Computed values

## Ta3MoSi2C6 [P3m1, No. 156], N incorporated on the C sublattice (N_C) (site 5 of 6), 1 of 24 replaced
HSE06 results
remark: doubtful: the cell isn't fully relaxed
density of states within about 0.4 eV of the Fermi level: 0.307 states/eV per atom

## HfNi2Si2 [I4/mmm, No. 139], K incorporated on the Hf sublattice (K_Hf), 1 of 5 replaced
HSE06 results
density of states within about 0.4 eV of the Fermi level: 0.368 states/eV per atom

## CoZnSnO4 [Imma], neutral Zn-on-Co antisite, 28-atom cell
PBEsol results
density of states within about 0.4 eV of the Fermi level: 0.341 states/eV per atom
spin polarisation near the Fermi level: -83.48 %
net spin moment of the cell: 9.064 μB
largest spin moment on one atom: 2.534 μB

## Co2PdAl3 [P4/mmm], neutral Co vacancy, 24-atom cell
r2SCAN results
density of states within about 0.4 eV of the Fermi level: 0.415 states/eV per atom

## Sc4BiTe2Se [P2/m]
rMS-RPBEl results
density of states within about 0.4 eV of the Fermi level: 0.519 states/eV per atom

## SrAuZn11 [P-1, No. 2]
HSE06 results
density of states within about 0.4 eV of the Fermi level: 0.275 states/eV per atom

## MgYbGa4 [P-6m2, No. 187], Sr incorporated on the Yb sublattice (Sr_Yb), 1 of 6 replaced
HSEsol results
remark: doubtful
density of states within about 0.4 eV of the Fermi level: 0.167 states/eV per atom

## Ba2Ag4InSn3 [P-4m2, No. 115], neutral In-on-Ba antisite defect (In_Ba), 30 atoms/cell
PBEsol results
density of states within about 0.4 eV of the Fermi level: 0.488 states/eV per atom